{"formula": "amorphous In-Zn-O with In:Zn = 2:1", "case": "In atom (bonded to 5 O; 3.55 Å from the defect) at interstitial H (charge +1; as a hydroxyl; nearest metals Zn at 2.4 Å, In at 2.8 Å, In at 2.8 Å, In at 2.9 Å and In at 3.2 Å)", "xc": "r2SCAN meta-GGA", "remark": "not checked against measurements; a learned potential made the glass; without the cell's charged background, about 0.2 eV higher per unit of positive charge; with the core hole its sign may differ", "initial-state In 1s binding-energy shift (relative to its element's mean in the defect-free film) [eV]": -0.42, "initial-state In 1s binding-energy shift (relative to the same atom without the defect) [eV]": -0.06}
{"formula": "amorphous In-Zn-O with In:Zn = 5:1", "case": "In atom (bonded to 5 O; 3.29 Å from the defect) at interstitial H (charge -1; as a hydroxyl; nearest metals In at 2.6 Å, In at 2.6 Å, In at 2.7 Å, Zn at 2.9 Å and In at 2.9 Å)", "xc": "r2SCAN meta-GGA", "remark": "not checked against measurements; a learned potential made the glass; it may ionize in a larger cell; metals trap two of the electrons, and in HSE06 such forms are almost never as stable as charge +1; includes a lasting rearrangement of the glass; without the cell's charged background, about 0.2 eV higher per unit of positive charge; with the core hole its sign may differ", "initial-state In 1s binding-energy shift (relative to its element's mean in the defect-free film) [eV]": -0.10, "initial-state In 1s binding-energy shift (relative to the same atom without the defect) [eV]": 0.12}
{"formula": "In-Ga-Zn oxide (amorphous, 3:1:1 metal atomic ratio)", "case": "In atom (bonded to 6 O; 3.39 Å from the defect) at an O vacancy (charge 0; the missing O was bonded to 1 In and 2 Ga; nearest metals In at 1.5 Å, Ga at 1.6 Å, Ga at 2.4 Å, Zn at 2.7 Å and In at 3.4 Å)", "xc": "r2SCAN meta-GGA", "remark": "not checked against measurements; a learned potential made the glass; with the core hole its sign may differ", "initial-state In 1s binding-energy shift (relative to its element's mean in the defect-free film) [eV]": 0.12, "initial-state In 1s binding-energy shift (relative to the same atom without the defect) [eV]": 0.10}
{"formula": "amorphous In-Ga-O with In:Ga = 3:1", "case": "In atom (bonded to 5 O; 3.69 Å from the defect) at an O vacancy (charge 0; the missing O was bonded to 4 In; nearest metals In at 1.5 Å, In at 2.2 Å, In at 2.2 Å, In at 2.5 Å and In at 3.7 Å)", "xc": "r2SCAN meta-GGA", "remark": "not checked against measurements; a learned potential made the glass; with the core hole its sign may differ", "initial-state In 1s binding-energy shift (relative to its element's mean in the defect-free film) [eV]": 0.54, "initial-state In 1s binding-energy shift (relative to the same atom without the defect) [eV]": 0.15}
{"formula": "amorphous In-Ga-Zn oxide (In:Ga:Zn = 2:1:3)", "case": "In atom (bonded to 5 O; 2.80 Å from the defect) at an O vacancy holding two H (charge 0; as two H on metals; the missing O was bonded to 4 In; nearest metals In at 2.2 Å, In at 2.3 Å, In at 2.4 Å, In at 2.8 Å and Zn at 3.0 Å)", "xc": "r2SCAN meta-GGA", "remark": "not checked against measurements; a learned potential made the glass; with the core hole its sign may differ", "initial-state In 1s binding-energy shift (relative to its element's mean in the defect-free film) [eV]": 0.33, "initial-state In 1s binding-energy shift (relative to the same atom without the defect) [eV]": 0.45}